r²SCAN predicts that an O atom (bonded to 1 Ga and 3 Zn; 2.93 Å from the defect) at an O vacancy holding one H (charge +1; as H on metal; the missing O was bonded to 1 Ga and 3 Zn; nearest metals Zn at 1.8 Å, Zn at 1.8 Å, Zn at 2.2 Å, Ga at 2.7 Å and Zn at 3.3 Å) in amorphous phase of In-Ga-Zn-O with 1:1:2 cation stoichiometry (remark: such values missed their lab check; a learned potential made the glass) has a ¹⁷O quadrupole coupling C_Q (eQV_zz/h) of -2.22 MHz and an electric field gradient asymmetry parameter of 0.60.
LAK on r2SCAN geometries gives an O atom (bonded to 2 Ga and 2 Zn; 3.56 Å from the defect) at an O vacancy holding two H (charge +2; as one H on metal and a hydroxyl; the missing O was bonded to 2 Ga and 1 Zn; nearest metals Ga at 1.7 Å, Ga at 1.9 Å, Zn at 2.3 Å, Zn at 2.7 Å and Ga at 3.4 Å) in Ga-Zn-O in the amorphous phase (Ga:Zn at. ratio 1:1) (remark: such values missed their lab check; a learned potential made the glass) a ¹⁷O quadrupole coupling C_Q (eQV_zz/h) of 1.92 MHz.
LAK on r2SCAN geometries gives an O atom (bonded to 1 In and 2 Ga; 3.94 Å from the defect) at an O vacancy holding one H (charge -1; as H on metal; the missing O was bonded to 1 In, 1 Ga and 1 Zn; nearest metals Zn at 1.7 Å, Ga at 1.9 Å, In at 2.6 Å, Ga at 3.0 Å and Ga at 3.4 Å) in amorphous phase of In-Ga-Zn-O with 1:2:1 cation stoichiometry (remark: such values missed their lab check; a learned potential made the glass; it may ionize in a larger cell; metals trap two of the electrons, and in HSE06 such forms are almost never as stable as charge +1) a ¹⁷O quadrupole coupling C_Q (eQV_zz/h) of 5.19 MHz.
HSE06 on r2SCAN geometries gives an O atom (bonded to 3 Ga; 3.43 Å from the defect) at an O vacancy (charge +2; the missing O was bonded to 2 Ga and 1 Zn; nearest metals Ga at 2.1 Å, Ga at 2.5 Å, Zn at 2.6 Å, Ga at 2.9 Å and Ga at 3.3 Å) in Ga-Zn-O in the amorphous phase (Ga:Zn at. ratio 5:1) (remark: such values missed their lab check; a learned potential made the glass; includes a lasting rearrangement of the glass) a ¹⁷O quadrupole coupling C_Q (eQV_zz/h) of 5.67 MHz.
LAK on r2SCAN geometries gives an O atom (bonded to 2 Ga and 2 Zn at 1.84 to 2.14 Å) in amorphous phase of In-Ga-Zn-O with 2:1:3 cation stoichiometry (melt-quench model no. 7, without defects) (remark: such values missed their lab check; a learned potential made the glass; the sign means little, as η is near 1) a ¹⁷O quadrupole coupling C_Q (eQV_zz/h) of -2.74 MHz.
HSE06 on r2SCAN geometries gives an O atom (bonded to 2 Ga and 1 Zn; 2.97 Å from the defect) at an O vacancy (charge +2; the missing O was bonded to 2 Ga and 1 Zn; nearest metals Zn at 2.2 Å, Ga at 2.9 Å, Ga at 3.4 Å, Ga at 3.4 Å and Zn at 3.4 Å) in amorphous Ga-Zn oxide (Ga:Zn = 2:1) (remark: such values missed their lab check; a learned potential made the glass; includes a lasting rearrangement of the glass) a ¹⁷O quadrupole coupling C_Q (eQV_zz/h) of 4.80 MHz.
r²SCAN gives an O atom (bonded to 3 In; 3.19 Å from the defect) at an O vacancy (charge 0; the missing O was bonded to 3 In and 1 Ga; nearest metals Ga at 1.7 Å, In at 1.9 Å, In at 2.4 Å, In at 2.9 Å and In at 3.5 Å) in amorphous phase of In-Ga-Zn-O with 10:1:1 cation stoichiometry (remark: such values missed their lab check; a learned potential made the glass) a ¹⁷O quadrupole coupling C_Q (eQV_zz/h) of 5.97 MHz and an electric field gradient asymmetry parameter of 0.22.
HSE06 on r2SCAN geometries gives an O atom (bonded to 2 In and 2 Ga; 3.37 Å from the defect) at an O vacancy (charge 0; the missing O was bonded to 2 In and 1 Ga; nearest metals Ga at 1.5 Å, In at 1.9 Å, In at 2.4 Å, In at 3.2 Å and Ga at 3.3 Å) in amorphous In-Ga oxide (In:Ga = 2:1) (remark: such values missed their lab check; a learned potential made the glass) a ¹⁷O quadrupole coupling C_Q (eQV_zz/h) of 2.41 MHz.
r²SCAN predicts that an O atom (bonded to 3 In and 1 Zn; 3.73 Å from the defect) at an O vacancy holding one H (charge -1; as H on metal; the missing O was bonded to 2 In and 2 Zn; nearest metals Zn at 1.8 Å, Zn at 1.9 Å, In at 2.1 Å, In at 2.6 Å and Zn at 3.7 Å) in amorphous phase of In-Ga-Zn-O with 3:1:1 cation stoichiometry (remark: such values missed their lab check; a learned potential made the glass; it may ionize in a larger cell; metals trap two of the electrons, and in HSE06 such forms are almost never as stable as charge +1) has a ¹⁷O quadrupole coupling C_Q (eQV_zz/h) of -1.38 MHz and an electric field gradient asymmetry parameter of 0.67.
LAK on r2SCAN geometries gives an O atom (bonded to 4 Zn at 1.92 to 2.11 Å) in In-Zn-O in the amorphous phase (In:Zn at. ratio 1:5) (melt-quench model no. 4, without defects) (remark: such values missed their lab check; a learned potential made the glass) a ¹⁷O quadrupole coupling C_Q (eQV_zz/h) of -1.91 MHz.
r²SCAN predicts that an O atom (bonded to 3 Ga; 3.29 Å from the defect) at an O vacancy with one H 3.6 Å away (charge -1; as H on metal; the missing O was bonded to 2 In and 1 Zn; the metals nearest to the vacant site are Zn at 1.4 Å, Ga at 1.5 Å, In at 2.4 Å, Zn at 2.9 Å and Zn at 3.5 Å) in melt-quenched amorphous InGaZnO4 (quench rate 3 K/ps) (remark: such values missed their lab check; a learned potential made the glass; metals trap two of the electrons, and in HSE06 such forms are almost never as stable as charge +1) has a ¹⁷O quadrupole coupling C_Q (eQV_zz/h) of 4.99 MHz and an electric field gradient asymmetry parameter of 0.37.
LAK on r2SCAN geometries predicts that an O atom (bonded to 2 In and 1 Ga; 3.32 Å from the defect) at an O vacancy with one H 3.7 Å away (charge -1; as H on metal; the missing O was bonded to 1 In and 2 Ga; the metals nearest to the vacant site are In at 1.5 Å, In at 2.0 Å, In at 2.4 Å, In at 3.3 Å and Ga at 3.3 Å) in In-Ga-O in the amorphous phase (In:Ga at. ratio 1:1) (remark: such values missed their lab check; a learned potential made the glass; it may ionize in a larger cell; metals trap two of the electrons, and in HSE06 such forms are almost never as stable as charge +1) has a ¹⁷O quadrupole coupling C_Q (eQV_zz/h) of 5.39 MHz.
HSE06 on r2SCAN geometries gives an O atom (bonded to 1 In and 2 Zn; 2.53 Å from the defect) at an O vacancy with two H 4.1 and 4.2 Å away (charge 0; as two H on metals; the missing O was bonded to 4 In; the metals nearest to the vacant site are In at 2.3 Å, In at 2.6 Å, In at 2.6 Å, In at 2.8 Å and Zn at 3.0 Å) in In-Zn-O in the amorphous phase (In:Zn at. ratio 1:2) (remark: such values missed their lab check; a learned potential made the glass) a ¹⁷O quadrupole coupling C_Q (eQV_zz/h) of 4.37 MHz.
HSE06 on r2SCAN geometries gives an O atom (bonded to 3 In; 3.09 Å from the defect) at an O vacancy (charge 0; the missing O was bonded to 4 In; nearest metals In at 2.0 Å, In at 2.2 Å, In at 2.5 Å, In at 2.5 Å and In at 3.4 Å) in amorphous form of In2O3 (remark: such values missed their lab check; a learned potential made the glass; it may ionize in a larger cell) a ¹⁷O quadrupole coupling C_Q (eQV_zz/h) of 5.81 MHz.
HSE06 on r2SCAN geometries predicts that an O atom (bonded to 4 Zn; 3.04 Å from the defect) at an O vacancy (charge 0; the missing O was bonded to 2 Ga and 2 Zn; nearest metals Ga at 1.5 Å, Zn at 1.6 Å, Zn at 2.3 Å, Ga at 2.7 Å and Ga at 3.5 Å) in amorphous In-Ga-Zn oxide (In:Ga:Zn = 1:3:6) (remark: such values missed their lab check; a learned potential made the glass) has a ¹⁷O quadrupole coupling C_Q (eQV_zz/h) of 1.43 MHz.
HSE06 on r2SCAN geometries predicts that an O atom (bonded to 2 Ga and 1 Zn; 3.35 Å from the defect) at interstitial H (charge -1; as H on metal; nearest metals Ga at 1.6 Å, Ga at 1.8 Å, Zn at 2.8 Å, Ga at 3.1 Å and In at 3.2 Å) in amorphous phase of In-Ga-Zn-O with 1:4:1 cation stoichiometry (remark: such values missed their lab check; a learned potential made the glass; usually not the lowest form at this charge) has a ¹⁷O quadrupole coupling C_Q (eQV_zz/h) of 3.77 MHz.
LAK on r2SCAN geometries predicts that an O atom (bonded to 1 In and 2 Ga at 1.82 to 2.27 Å) in amorphous In-Ga-Zn oxide (In:Ga:Zn = 2:3:1) (defect-free, quenched sample 6) (remark: such values missed their lab check; a learned potential made the glass) has a ¹⁷O quadrupole coupling C_Q (eQV_zz/h) of -4.05 MHz.
r2SCAN with semicore states predicts that an O atom (bonded to 2 In and 1 Zn at 2.07 to 2.10 Å) in In-Zn-O in the amorphous phase (In:Zn at. ratio 2:1) (melt-quench model no. 4, without defects) (remark: such values missed their lab check; a learned potential made the glass; the sign means little, as η is near 1) has a ¹⁷O quadrupole coupling C_Q (eQV_zz/h) of -1.33 MHz.
r²SCAN gives an O atom (bonded to 3 Ga; 3.88 Å from the defect) at interstitial H (charge +1; as a hydroxyl; nearest metals Zn at 2.3 Å, Ga at 2.3 Å, Zn at 2.8 Å, Ga at 2.9 Å and Ga at 3.0 Å) in amorphous In-Ga-Zn oxide (In:Ga:Zn = 1:3:2) (remark: such values missed their lab check; a learned potential made the glass; includes a lasting rearrangement of the glass) a ¹⁷O quadrupole coupling C_Q (eQV_zz/h) of 4.63 MHz and an electric field gradient asymmetry parameter of 0.49.
LAK on r2SCAN geometries gives an O atom (bonded to 3 Ga at 1.90 to 1.95 Å) in amorphous In-Ga oxide (In:Ga = 1:5) (defect-free, quenched sample 3) (remark: such values missed their lab check; a learned potential made the glass) a ¹⁷O quadrupole coupling C_Q (eQV_zz/h) of 6.28 MHz.
HSE06 on r2SCAN geometries predicts that an O atom (bonded to 1 In, 1 Ga and 1 Zn; 3.60 Å from the defect) at an O vacancy with one H 3.2 Å away (charge -1; as H on metal; the missing O was bonded to 1 In, 1 Ga and 2 Zn; the metals nearest to the vacant site are Ga at 1.5 Å, In at 1.9 Å, Zn at 2.2 Å, In at 3.0 Å and In at 3.6 Å) in amorphous phase of In-Ga-Zn-O with 2:1:2 cation stoichiometry (remark: such values missed their lab check; a learned potential made the glass; metals trap two of the electrons, and in HSE06 such forms are almost never as stable as charge +1) has a ¹⁷O quadrupole coupling C_Q (eQV_zz/h) of 4.99 MHz.
r²SCAN gives an O atom (bonded to 3 In and 1 Zn; 3.22 Å from the defect) at interstitial H (charge +1; as a hydroxyl; nearest metals Zn at 2.4 Å, In at 2.5 Å, In at 2.6 Å, In at 2.7 Å and In at 3.0 Å) in amorphous phase of In-Ga-Zn-O with 5:1:6 cation stoichiometry (remark: such values missed their lab check; a learned potential made the glass; the structure isn't a minimum in HSE06; the sign means little, as η is near 1) a ¹⁷O quadrupole coupling C_Q (eQV_zz/h) of -2.05 MHz and an electric field gradient asymmetry parameter of 0.99.
r2SCAN with semicore states gives an O atom (bonded to 1 In and 2 Ga at 1.81 to 2.08 Å) in amorphous In-Ga oxide (In:Ga = 1:2) (defect-free, quenched sample 8) (remark: such values missed their lab check; a learned potential made the glass) a ¹⁷O quadrupole coupling C_Q (eQV_zz/h) of 4.71 MHz.
HSE06 on r2SCAN geometries gives an O atom (bonded to 2 In and 2 Zn; 3.14 Å from the defect) at an O vacancy (charge 0; the missing O was bonded to 2 In and 2 Zn; nearest metals Zn at 1.6 Å, Zn at 1.7 Å, In at 2.0 Å, In at 2.3 Å and Ga at 3.3 Å) in amorphous In-Ga-Zn oxide (In:Ga:Zn = 5:1:3) (remark: such values missed their lab check; a learned potential made the glass; the structure isn't a minimum in HSE06) a ¹⁷O quadrupole coupling C_Q (eQV_zz/h) of 2.51 MHz.